DFT results

Formula & Symmetry & Method & E_form [eV atom⁻¹] \\
\hline
Ta4Ge & I-4 & DFT-r2SCAN & -0.16 \\